Computed values

compound; case; theory; remark; ²⁹Si a_iso [MHz]; axial component b of the ²⁹Si hyperfine tensor (A∥ = a + 2b) [MHz]
diamond cubic Si; boron substitutional adjacent to interstitial manganese, charge +1, spin 5/2, about C3v symmetry, nucleus: Si with 4 Si at 2.35 to 2.36 Å, 4.64 Å from the atom with the most spin, mean of 3 alike; HSE06; the isotropic part lacks core polarization; -1.64; -0.29